DFT results

According to RPBE//rev-vdW-DF2, the elementary step TiF4* + AlCl2* → AlCl2F* + TiF3* on Al-terminated Al3Ti(110) has a barrier height from the separately adsorbed reactants of 0.62 eV.
According to RPBE on rescaled r²SCAN geometries, the B-Cl pair (interstitial B and Cl on Cu's site) in Cu (space group Fm-3m) (108-site supercell, 3.39 Å apart, sharing no host neighbours, B beside 6 Cu) (remark: not checked against measurements; the lone B has another site of nearly the same energy) has a binding energy of the complex (positive if association is favoured) of 0.129 eV.
At the scalar-relativistic MP2 level, the isolated neutral Fe–Bi diatomic system (lowest-energy electronic solution found, vs. two non-interacting atoms) (remark: not checked against measurements) shows an energy relative to the separated atoms at R = 0.8 Å of 488.6 eV and an energy relative to the separated atoms at R = 0.9 Å of 305.9 eV.
At the r²SCAN with half a core hole level, an O atom (neighbours In at 2.07 Å (which has 4 O), In at 2.11 Å (5 O), In at 2.16 Å (6 O); 2.58 Å from the defect) at an O vacancy (charge 0; the missing O was bonded to 3 In; nearest metals In at 1.7 Å, In at 2.1 Å, In at 2.3 Å, In at 3.3 Å and In at 4.0 Å) in amorphous In2O3 (remark: such values missed their lab check; a learned potential made the glass; the structure isn't a minimum in HSE06; it may ionize in a larger cell) shows a chemical shift of the O K absorption edge onset vs. the same atom with the defect absent of -0.22 eV and a ΔE_centroid (O K-edge XAS, relative to the same atom without the defect) of -0.31 eV.